Computed values

Task: estimate the TASK result for the scheelite-type ZrGeO4 (101) surface (thickness t = 13.3 Å).
Answer: electron affinity χ 1.41 eV

Q: What does SevenNet-0 (machine-learned potential) give for VFe3Mn2Ge2N2 (space group Fmm2, No. 42)?
A: The formation energy is -0.33 eV/atom.

Task: estimate the GGA-PBEsol result for HfAuZn4 (space group P6/mmm, No. 191).
Answer: wavenumber of the lowest-lying optical phonon at the Brillouin zone centre (negative if imaginary) 67.99 cm⁻¹

Task: estimate the HSE12 result for a neutral Pt-on-Pd antisite in PtPdIn (space group C2/m) (36-atom cell).
Answer: N(E) within ~0.4 eV of EF 0.234 states/eV per atom

Q: What does DFT-LDA give for the SrTeO4 (010) surface (space group P2/c, No. 13) (thickness t = 12.1 Å)?
A: The ionization energy is 5.72 eV.

Q: What does r²SCAN give for Fe4Pt2Pd3 (space group C2/m, No. 12)?
A: The N(E) within ~0.2 eV of EF is 0.645 states/eV per atom, the spin polarisation of the electronic states near the Fermi level is -65.20 % and the maximum atom-resolved spin moment is 3.349 μ_B.

Q: What does r²SCAN give for Ba2Sr3Ca4 (space group C2/m, No. 12)?
A: The lattice constant a is 18.08 Å, the b lattice parameter is 5.880 Å and the unit cell dimension c is 9.345 Å.

Task: estimate the r2SCAN+D3(BJ) result for a Si-for-Sn substitution (Si_Sn) in ilmenite CdSnO3 (space group R-3, No. 148) (site fraction 1/8).
Answer: energy of substitution -2.37 eV